Simulation summary

When the point defect Ag_i in alpha-aluminum(III) oxide [R-3c] (charge state 0, total spin 1/2, approximate point group C3) is calculated with r2SCAN on HSE06 geometries (remark: this charge is never the stable one), the total net spin on silver atoms is 0.18 electrons, the total net spin on aluminum atoms is 0.34 electrons and the total net spin on oxygen atoms is 0.48 electrons.